First-principles data

Formula  Symmetry  Method  Remark  Result  lab value
ThGeO4  Cmcm  r2SCAN  without LO-TO splitting  highest-frequency Γ mode without LO–TO splitting 810 cm-1  -
monoclinic BaNdO(BO3)  Pm, No. 6  r2SCAN  -  ε_inf 3.50; lowest optical phonon frequency at Γ 35 cm-1; highest Γ-point phonon frequency including LO–TO splitting 1367 cm-1; average polar-mode frequency ⟨ω⟩ 116 cm-1  -
InAsF6  R-3  r2SCAN+rVV10  -  net spin moment 0.00 μ_B/atom  -
tetragonal NaLi2AlAs2  I-42d, No. 122  DD-r2SCANH with spin-orbit coupling  -  difference between the lowest direct and fundamental band gaps (E_dir − E_g) in DD-r2SCANH 0.00 eV  -
hexagonal Ti2SnC  P-6m2, No. 187  r2SCAN  -  density ρ 6.31 g/cm³; energy above the convex hull of competing phases 28 meV/atom; E_coh per atom 5.83 eV per atom; density of states at the Fermi energy 0.42 per eV per atom  Ti2SnC (P63/mmc): density 6.4 g/cm³ (theoretical density from lattice parameters)
Ga3Si2HSe3  P-3m1  r2SCAN  -  ε_∞ (r2SCAN) 6.92  -
Sr2MgTeO6  R-3  r2SCAN  -  net spin moment 0.00 μ_B/atom  -
cubic TbHg6Tl  Fm-3m, No. 225  r2SCAN  -  cell volume per atom 25.4 Å³ per atom  -